Computed values

With DD-r2SCAN, we obtain for the Si-O pair (Si<sub>Hf</sub>–O<sub>i</sub>) in o-hafnium(IV) oxide (space group Pca2<sub>1</sub>) (ground-state configuration in each charge state) (remark: not checked against measurements) a lowest principal value of the elastic dipole (positive if it expands the crystal) (charge -2, Fermi level at the valence band top) of -1.5 eV, a middle principal value of the elastic dipole (positive if it expands the crystal) (charge -2, Fermi level at the valence band top) of 7.3 eV and a highest principal value of the elastic dipole (positive if it expands the crystal) (charge -2, Fermi level at the valence band top) of 28.7 eV. With DD-r2SCAN, we obtain for the O-F pair (O<sub>C</sub>–F<sub>i</sub>) in 4H-carborundum (space group P6<sub>3</sub>mc) (ground-state configuration in each charge state) (remark: not checked against measurements) a lowest principal value of the elastic dipole (positive if it expands the crystal) (charge +1, Fermi level at the valence band top) of 6.1 eV, a middle principal value of the elastic dipole (positive if it expands the crystal) (charge +1, Fermi level at the valence band top) of 9.8 eV and a highest principal value of the elastic dipole (positive if it expands the crystal) (charge +1, Fermi level at the valence band top) of 25.4 eV.